DFT results

Crystal & Symmetry & System & Theory & Quadrupole coupling eQVzz/h of ⁶⁷Zn [MHz] & Net spin on the atom (in its Voronoi cell) [electrons] \\
\hline
wurtzite ZnO & P63mc & Cu on Zn's site next to a vacancy of Zn, charge -1, spin 1, about Cs symmetry, nucleus: Zn with 4 O at 1.95 to 2.02 Å, 3.26 Å from the atom with the most spin, mean of 2 alike & PBEsol on HSE06 geometries & 8.21 & 0.007 \\
InGaZnO4 & P2/m & Zn on In's site, Ga and Zn ordered in rows, charge +1, spin 1, on the In site with 6 O at a mean 2.19 Å, about Cs symmetry, nucleus: Zn with 6 O at 2.05 to 2.24 Å, part of the defect, 2.09 Å from the atom with the most spin & PBEsol on HSE06 geometries & 10.8 & 0.080 \\